{"formula": "monoclinic Ca₃In₂As₄", "sg": "C2/m, no. 12", "xc": "PET-OMat-S (machine-learned potential)", "energy of formation [eV per atom]": -0.73}
{"formula": "cubic W₃Pt", "sg": "Pm3̄n, no. 223", "xc": "DFT (PBEsol)", "energy of formation [eV per atom]": 0.00}
{"formula": "rhombohedral Pb₂CdSnTe₄", "sg": "R3̄m, no. 166", "xc": "DFT (r2SCAN)", "energy of formation [eV per atom]": -0.42}
{"formula": "hexagonal U₂Cr₃Si", "sg": "P6₃/mmc, no. 194", "xc": "MACE-MPA-0 (machine-learned potential)", "energy of formation [eV per atom]": -0.09}
{"formula": "monoclinic AlTaO₄", "sg": "P2₁/c, no. 14", "xc": "MS0", "remark": "doubtful: it includes the strain energy of another functional's geometry", "energy of formation [eV per atom]": -3.08}
{"formula": "rhombohedral Pd₃Si₄", "sg": "R3̄m, no. 166", "xc": "hybrid DFT (HSE06)", "remark": "doubtful: it includes the strain energy of another functional's geometry", "energy of formation [eV per atom]": -0.38}
{"formula": "monoclinic Li₂CdGeSe₃Te", "sg": "Cm, no. 8", "xc": "SOGGA", "energy of formation [eV per atom]": -0.61}
{"formula": "orthorhombic ZrTiMn₂Co₂", "sg": "C222₁, no. 20", "xc": "DFT (PBEsol)", "energy of formation [eV per atom]": -0.30}
{"formula": "trigonal TaMo₂S₂Se₄", "sg": "P3m1, no. 156", "xc": "SevenNet-l3i5 (machine-learned potential)", "remark": "doubtful: it includes the strain energy of another functional's geometry", "energy of formation [eV per atom]": -0.80}
{"formula": "orthorhombic CCl₄", "sg": "Fdd2, no. 43", "xc": "DFT-LDA", "remark": "doubtful: it includes the strain energy of another functional's geometry", "energy of formation [eV per atom]": -0.32}
{"formula": "rhombohedral USn", "sg": "R3̄m, no. 166", "xc": "hybrid DFT (HSE06)", "remark": "doubtful: it relaxed to a cell whose proportions differ from the given one's by over 8%", "energy of formation [eV per atom]": -0.26}
{"formula": "cubic Cs₂LiIrO₆", "sg": "Fm3̄m, no. 225", "xc": "DFT-LDA", "remark": "doubtful: it includes the strain energy of another functional's geometry", "energy of formation [eV per atom]": -1.34}
{"formula": "trigonal NaLi₂LuP₂", "sg": "P3̄m1, no. 164", "xc": "DFT (r2SCAN)", "energy of formation [eV per atom]": -1.05}
{"formula": "orthorhombic V₅B₆", "sg": "Cmmm, no. 65", "xc": "DFT (PBEsol)", "energy of formation [eV per atom]": -0.89}
{"formula": "Ti2Nb6C4AsP3", "sg": "Cm", "xc": "SevenNet-0 (machine-learned potential)", "energy of formation [eV per atom]": -0.84}
{"formula": "trigonal CaYLi₂Pb₂", "sg": "P3̄m1, no. 164", "xc": "DFT (PBEsol)", "energy of formation [eV per atom]": -0.54}
{"formula": "rhombohedral InGa₃BBi₅", "sg": "R3m, no. 160", "xc": "DFT (PBEsol)", "energy of formation [eV per atom]": 0.30}
{"formula": "monoclinic LaBiH₂I₄", "sg": "C2/m, no. 12", "xc": "SOGGA", "remark": "doubtful: it includes the strain energy of another functional's geometry", "energy of formation [eV per atom]": -0.86}
{"formula": "tetragonal NaF₅", "sg": "I4₁/amd, no. 141", "xc": "optB88-vdW", "energy of formation [eV per atom]": -1.11}
{"formula": "orthorhombic ordered TiGa₀.₇₅Al₀.₂₅", "sg": "Pmm2, no. 25", "xc": "DFT (PBEsol)", "energy of formation [eV per atom]": -0.46}
{"formula": "TiMnIr", "sg": "Imma", "xc": "DFT (PBEsol)", "energy of formation [eV per atom]": -0.49}
{"formula": "Ni2PdAgIn2", "sg": "Amm2", "xc": "revTPSS", "remark": "doubtful: it includes the strain energy of another functional's geometry", "energy of formation [eV per atom]": 0.00}
{"formula": "trigonal W₃VSe₃Te₅", "sg": "P3m1, no. 156", "xc": "DFT-LDA", "remark": "doubtful: it includes the strain energy of another functional's geometry", "energy of formation [eV per atom]": -0.30}
{"formula": "orthorhombic Co₂PtNi", "sg": "Pmma, no. 51", "xc": "DFT (PBEsol)", "energy of formation [eV per atom]": -0.05}